According to r2SCAN meta-GGA, K3GdF6 in P21/c has a density ρ of 3.42 g/cm³, an energy above the lowest-energy combination of other phases of 33 meV per atom and a cohesive energy of the solid of 4.70 eV atom⁻¹.